{"compound": "1/2 W2Cl10(s) → WCl5(g)", "system": "molecular crystal (hypothetical), prototype: Mo analogue, space group: P-1, f.u. per primitive cell: 1", "method": "r²SCAN+rVV10//rev-vdW-DF2", "remark": "the same calculation in rev-vdW-DF2 missed its lab check on differences between like compounds; the crystal's electronic state is unsure", "static sublimation energy without vibrational contributions [kJ/mol]": 105.9, "enthalpy of sublimation at 298 K [kJ/mol]": 100.9}